| crystal | system | functional | d<sub>avg</sub>(Ti–C) [angstrom] | shortest H···H contact between neighboring molecules [angstrom] | shortest C···C contact between neighboring molecules [angstrom] | shortest intermolecular C···H distance [angstrom] |
|---|---|---|---|---|---|---|
| solid Ti(C17H29)(C7H7) (C17H29 has SMILES CC(C)(C)c1cc(C(C)(C)C)[c-](C(C)(C)C)c1, C7H7 has SMILES C1=CC=C[CH-]C=C1) | molecular solid in P21/c, primitive cell of 4 formula units, assumed to pack like the corresponding zirconium compound | rev-vdW-DF2 | 2.283 | 1.99 | 3.32 | 2.82 |